Calculated properties

## hexagonal V3Te2Se (No. 187)
PBEsol results
D(E) averaged from about 0.2 eV below to about 0.2 eV above E_F: 0.899 states/eV per atom
spin polarization near E_F: 50.39 %
maximum site-projected spin moment: 1.878 μB

## tetragonal Si5C3Ge2 (No. 119), +1.5% biaxial strain in the (001) plane
LDA results
D(E) averaged from about 0.2 eV below to about 0.2 eV above E_F: 0.156 states/eV per atom

## L12 Ni3Ge
AM05 results
remark: doubtful
D(E) averaged from about 0.2 eV below to about 0.2 eV above E_F: 0.487 states/eV per atom

## rhombohedral CSi7 (No. 146), -1% uniaxial strain along [11-20]
PBEsol results
D(E) averaged from about 0.2 eV below to about 0.2 eV above E_F: 0.146 states/eV per atom
E(ε) − E(0): 0.793 meV per atom
uniaxial tensile stress (negative in compression): -1.625 GPa

## orthorhombic W3GePb5 (No. 42)
PBEsol results
D(E) averaged from about 0.2 eV below to about 0.2 eV above E_F: 0.678 states/eV per atom

## Li2Hg2Sn2Sb3As (Fmm2)
PBEsol results
D(E) averaged from about 0.2 eV below to about 0.2 eV above E_F: 0.216 states/eV per atom

## rhombohedral B2NSb (No. 160)
rSCAN results
D(E) averaged from about 0.2 eV below to about 0.2 eV above E_F: 0.181 states/eV per atom
avg. Fermi velocity v_F: 4.253 10⁵ m/s

## tetragonal strontium titanium ruthenium oxide (Sr2TiRuO6) (No. 87), -1.6% biaxial strain in the (001) plane
LAK results
D(E) averaged from about 0.2 eV below to about 0.2 eV above E_F: 0.218 states/eV per atom
spin polarization near E_F: -100 %
maximum site-projected spin moment: 1.482 μB